ZrGe (Cmcm)
functional: r2SCAN meta-GGA
volume: 18.8 Å^3/atom